DFT results

V3C in Cmcm / optB86b-vdW / electronic density of states near the Fermi level (within about 0.2 eV): 0.541 states/eV per atom
Sb3AlN3P in P3m1, on the lattice of In3AlN3P / DFT-PBEsol / electronic density of states near the Fermi level (within about 0.2 eV): 0.347 states/eV per atom
tetragonal AlZnPdRh in P4mm, pressure: 12 GPa / DFT-PBEsol / electronic density of states near the Fermi level (within about 0.2 eV): 0.277 states/eV per atom / average Fermi velocity: 6.305 10⁵ m/s
tetragonal Ga₄PtCu₃ in P4/mmm / DFT (r2SCAN) (remark: doubtful) / electronic density of states near the Fermi level (within about 0.2 eV): 0.313 states/eV per atom
MgIr2Sn2 in P-3m1 / LDA+SOC / electronic density of states near the Fermi level (within about 0.2 eV): 0.436 states/eV per atom
rhombohedral Al₅W in R32 / OFR2 / electronic density of states near the Fermi level (within about 0.2 eV): 0.261 states/eV per atom
FeRhCo4 in Amm2 / DFT-PBEsol / electronic density of states near the Fermi level (within about 0.2 eV): 1.304 states/eV per atom / degree of spin polarisation around EF: -16.91 % / G_VRH: 94.47 GPa / modulus of elasticity (Hill average): 246.7 GPa / largest atomic spin magnetic moment: 2.578 μB / isotropic Poisson ratio (VRH): 0.305
orthorhombic Mo₃W₂Nb in Amm2 / HISS / electronic density of states near the Fermi level (within about 0.2 eV): 0.334 states/eV per atom
tetragonal CuZr₂Hf in P4/mmm / DFT-PBEsol / electronic density of states near the Fermi level (within about 0.2 eV): 0.794 states/eV per atom / average Fermi velocity: 2.915 10⁵ m/s / G_VRH: 49.02 GPa / modulus of elasticity (Hill average): 128.9 GPa / C11: 186.7 GPa / C12: 63.81 GPa
tetragonal AlNi₂Nb in P4/mmm / MS-B86bl / electronic density of states near the Fermi level (within about 0.2 eV): 0.695 states/eV per atom / average Fermi velocity: 4.231 10⁵ m/s
tetragonal Ga₂SbS₄ in I4/m, +2.4% equibiaxial strain in (001), other strain components zero / mBEEF (remark: doubtful: a missing or small moment may come from starting with too little spin, or none) / electronic density of states near the Fermi level (within about 0.2 eV): 0.702 states/eV per atom
B11 TiAg in P4/nmm / DFT (r2SCAN) / electronic density of states near the Fermi level (within about 0.2 eV): 0.404 states/eV per atom / average Fermi velocity: 4.530 10⁵ m/s
Ag8Ga in I4/mmm / WC / electronic density of states near the Fermi level (within about 0.2 eV): 0.282 states/eV per atom
orthorhombic ZrHf₃C₂N₂ in Cmmm / HISS+SOC / electronic density of states near the Fermi level (within about 0.2 eV): 0.197 states/eV per atom
tetragonal Al₅CoLa in P4/mmm / r²SCAN-L / electronic density of states near the Fermi level (within about 0.2 eV): 0.281 states/eV per atom
Ti3TaIr2 in Cmmm / r²SCAN+rVV10+SOC / electronic density of states near the Fermi level (within about 0.2 eV): 0.515 states/eV per atom
orthorhombic CoCu₃ in Pmmm / hybrid DFT (HSE06) / electronic density of states near the Fermi level (within about 0.2 eV): 0.242 states/eV per atom / degree of spin polarisation around EF: -7.16 % / largest atomic spin magnetic moment: 2.001 μB
tetragonal Al₂RhTi in P4/mmm / MS2 / electronic density of states near the Fermi level (within about 0.2 eV): 0.633 states/eV per atom / average Fermi velocity: 3.572 10⁵ m/s
InHgBi2P2 in Pm, on the lattice of InHgBi2As2 / DFT-PBEsol / electronic density of states near the Fermi level (within about 0.2 eV): 0.440 states/eV per atom
monoclinic GaAlIn₂N₃Sb in Cm, constrained to the In₂AlGaN₃As lattice / DFT (r2SCAN) / electronic density of states near the Fermi level (within about 0.2 eV): 0.171 states/eV per atom
Pt3GeSi2 in Cm / vdW-DF-cx / electronic density of states near the Fermi level (within about 0.2 eV): 0.388 states/eV per atom
orthorhombic YB in Cmcm / DFT (LDA) / electronic density of states near the Fermi level (within about 0.2 eV): 0.669 states/eV per atom / average Fermi velocity: 4.058 10⁵ m/s
WAu3 in Pmmm, on the lattice of WPt3 / SG4 / electronic density of states near the Fermi level (within about 0.2 eV): 0.526 states/eV per atom / average Fermi velocity: 4.654 10⁵ m/s
HfCo2Ga in Fm-3m, -2% uniaxial strain along [111] / LDA (VWN) / electronic density of states near the Fermi level (within about 0.2 eV): 0.654 states/eV per atom / average Fermi velocity: 2.872 10⁵ m/s / degree of spin polarisation around EF: 23.69 % / largest atomic spin magnetic moment: 0.439 μB
hexagonal Mo₂Si₂C in P6₃/mmc, constrained to the Mo₂Ga₂C lattice / DFT (r2SCAN) / electronic density of states near the Fermi level (within about 0.2 eV): 0.632 states/eV per atom
CdPtSn in F-43m / MS-PBEl / electronic density of states near the Fermi level (within about 0.2 eV): 0.394 states/eV per atom / average Fermi velocity: 10.71 10⁵ m/s
hexagonal ZrSc₂O in P6₃/mmc / DFT (r2SCAN) / electronic density of states near the Fermi level (within about 0.2 eV): 0.784 states/eV per atom
Au4Sc in I4/m / optPBE-vdW / electronic density of states near the Fermi level (within about 0.2 eV): 0.300 states/eV per atom
TiWTaC3 in P3m1 / WC / electronic density of states near the Fermi level (within about 0.2 eV): 0.364 states/eV per atom
rhombohedral Al₄InN₂As₃ in R3m / DFT (LDA) / electronic density of states near the Fermi level (within about 0.2 eV): 0.086 states/eV per atom
PdCu6Zn in P4/mmm / hybrid DFT (HSE06) / electronic density of states near the Fermi level (within about 0.2 eV): 0.228 states/eV per atom
tetragonal MnCoCaGe₂ in I-4m2, +1% biaxial strain parallel to (001) / DFT (r2SCAN) / electronic density of states near the Fermi level (within about 0.2 eV): 0.687 states/eV per atom / degree of spin polarisation around EF: -26.96 % / largest atomic spin magnetic moment: 3.618 μB / energy difference ΔE with respect to the unstrained lattice: 5.301 meV per atom / average in-plane stress (tensile positive): 2.444 GPa